Calculated properties

r²SCAN run on Cu (Fm-3m), substitutional In-Pd pair (both on Cu sites), cell with 108 lattice sites, actual separation 3.53 Å, nominal site separation 3.57 Å, 4 mutual host neighbours finished: closest Pd-Cu contact = 2.58 Å, distance of the palladium atom from its nominal lattice position = 0.02 Å
r²SCAN on HSE06 geometries run on alpha-Al2O3 (R-3c), Cu_{Al} defect, charge 0, spin 1, about C3 symmetry, nucleus: O with 3 Al at 1.86 to 1.97 Å and 1 Cu at 2.00 Å, 2.0 Å from the atom with the most spin, mean of 3 alike (remark: in a test radical the isotropic part was over 25% off the all-electron value) finished: ¹⁷O Fermi contact term = -26.9 MHz, anisotropic ¹⁷O hyperfine coupling constant b (A∥ = a + 2b) = -13.7 MHz
PBE0-D3(BJ) on r²SCAN+rVV10 geometries run on non-crystalline HfSiO4, one Kr atom, lowest-energy site in one cell, centered 3.32 Å from the nearest atom of the pristine glass, shortest contact Kr–O 3.38 Å (remark: not checked against measurements; a learned potential made the glass) finished: incorporation energy relative to the isolated gas species (negative if bound) = -0.36 eV
ωB97M-V//ωB97X-D3(BJ) run on gas-phase dissociation GaH3(PH3)⁺ (in loosely held pieces) → GaH2(PH3)⁺ + H (remark: not checked against measurements) finished: dissociation energy at 0 K = 1.16 eV
PBEsol on HSE06 geometries run on monoclinic HfO2 (P21/c), As_{Hf} defect, charge -2, spin 1/2, about C1 symmetry, nucleus: O with 3 Hf at 2.05 to 2.15 Å, 2.95 Å from the atom with the most spin (remark: this charge is never the stable one) finished: ¹⁷O Fermi contact term = -11.3 MHz, anisotropic ¹⁷O hyperfine coupling constant b (A∥ = a + 2b) = -1.62 MHz, nuclear quadrupole coupling constant of ¹⁷O = 0.76 MHz, local spin population from Voronoi analysis = 0.020 electrons
HSE run on beta-SiC, V_{Si} defect, global-minimum configuration found for each charge state (remark: the spin is unsure; not checked against measurements) finished: lowest eigenvalue of the elastic dipole tensor in charge state 0 (positive for lattice expansion) = 3.8 eV, P2 (q = 0), elastic dipole tensor eigenvalue with P1 ≤ P2 ≤ P3 (positive for expansion) = 6.1 eV, highest principal component of the elastic dipole tensor, P_max (charge state 0, positive for expansion of the host) = 6.1 eV
LAK + defect scattering theory run on Al1 Cu1 (C2/m), Ti_{Al} defect, Al(4i) site with dNN = 2.50 Å (to Cu), cell angle β = 125° (remark: not checked against measurements) finished: Δρ0,avg/c in the dilute limit = 17.9 μΩ cm per at.%
LAK on r²SCAN geometries run on In-Ga-Zn oxide (amorphous, 2:1:1 metal atomic ratio), O atom (bonded to 2 In, 1 Ga and 1 Zn; 3.25 Å from the defect) at an O vacancy holding one H (charge -1; as H on metal; the missing O was bonded to 3 In and 1 Zn; nearest metals Ga at 1.6 Å, In at 1.7 Å, In at 2.4 Å, Zn at 3.0 Å and In at 3.6 Å) (remark: such values missed their lab check; a learned potential made the glass; metals trap two of the electrons, and in HSE06 such forms are almost never as stable as charge +1) finished: ¹⁷O quadrupole coupling constant (C_Q) = -3.54 MHz
r²SCAN run on Si2 W1 (I4/mmm), freestanding (110) thin film (t = 0.68 nm), 3 atomic layers thick, top surface covered by an ordered oxygen overlayer at 5.6 atoms nm⁻² (remark: this method missed its lab check on elements' work functions) finished: work function Φ averaged over both faces = 4.61 eV
r²SCAN run on amorphous In2O3 (a-In2O3), O atom (bonded to 3 In; 2.85 Å from the defect) at interstitial H (charge -1; as a hydroxyl; nearest metals In at 2.3 Å, In at 2.6 Å, In at 2.7 Å, In at 2.8 Å and In at 3.0 Å) (remark: not checked against measurements; a learned potential made the glass; it may ionize in a larger cell; metals trap two of the electrons, and in HSE06 such forms are almost never as stable as charge +1; includes a lasting rearrangement of the glass; without the cell's charged background, about 0.2 eV higher per unit of positive charge; with the core hole its sign may differ) finished: O 1s binding energy shift without final-state effects, relative to the O average in the defect-free film = -0.59 eV, initial-state O 1s core-level binding energy shift relative to the same atom in the defect-free structure = -0.09 eV
r²SCAN-D4//ωB97X-D3(BJ) run on an intermediate of the gas-phase ligand exchange BCl3 + AlH3 → BHCl2 + AlH2Cl, singlet, with both the old and the new bonds (remark: not checked against measurements) finished: relative enthalpy at 298 K (vs. separated reactants) = -106.0 kJ mol⁻¹
LC-ωPBE-D3(BJ)/SMD//B3LYP-D4 run on aqueous cleavage of the Si-N bond of SiH3-NHSiH3 (a cluster model of hydrogen-rich nitride or polysilazane) by F⁻, with 3 extra explicit water molecules and 1 M etchant, via an associative route (remark: this method missed its lab check; the change with temperature is unreliable; rough, as its top isn't a saddle; ωB97M-V's Si-N barriers are far below those from measured etch rates) finished: lg(k/s⁻¹) per bond from Eyring theory at 80 °C and c(etchant) = 1 mol/L = -0.5